When SrLa5In6 (Immm) is calculated with r2SCAN, the mean Bader charge (Sr) is 1.26 e, the mean Bader charge (La) is 1.20 e and the mean Bader charge (In) is -1.21 e.